With DD-PBE0 on HSE06 geometries, we obtain for La on Al's site next to interstitial H in alpha-Al2O3 (R-3c) (charge 0, spin 1/2, about C1 symmetry, nucleus: O with 4 Al at 1.85 to 1.98 Å and 1 H at 2.08 Å, 2.08 Å from the atom with the most spin) (remark: this charge is never the stable one) an isotropic hyperfine parameter a for ¹⁷O of -35.8 MHz, an anisotropic ¹⁷O hyperfine coupling constant b (A∥ = a + 2b) of -8.33 MHz, a quadrupolar coupling constant χ of oxygen-17 of 2.25 MHz and a spin density integrated over the atom's Voronoi cell of 0.045 electrons.

With HSE, we obtain for Ti on Hf's site next to Zr on Hf's site in monoclinic HfO2 (P21/c) (charge +1, spin 1/2, about C1 symmetry, nucleus: O with 1 Ti at 2.06 Å, 1 Zr at 2.24 Å and 1 Hf at 2.27 Å, with the most spin) an isotropic hyperfine parameter a for ¹⁷O of -48.3 MHz, an anisotropic ¹⁷O hyperfine coupling constant b (A∥ = a + 2b) of -122 MHz, a quadrupolar coupling constant χ of oxygen-17 of -13.8 MHz, a nuclear quadrupole coupling asymmetry η of 0.25, a spin density integrated over the atom's Voronoi cell of 0.824 electrons and a s-orbital spin population in the atom's PAW sphere of 0.012 electrons.